SOGGA gives the (100) CrB-type MnB surface (5.8 Å film) a work function of 4.26 eV.
B3LYP predicts that cubic BaB6 (Pm-3m, no. 221) has a theoretical widest gap near the Fermi level of 0.948 eV and a theoretical gap between filled and empty levels of 0.948 eV.
HSE gives tetragonal Lu2Sc2Cu4O4SeS3 (I4mm, no. 107) (remark: doubtful: it includes the strain energy of another functional's geometry) an energy of mixing from LuScCu2O2Se2 and LuScCu2O2S2 in the P4mm structure of 4.114 meV/atom.
r²SCAN gives Ag at the Pd position (next to 6 Pd, 1 Pt and 5 Sb) in monoclinic PtPd3Sb (C2/m, no. 12) (1 in 18) a substitution energy of 0.66 eV.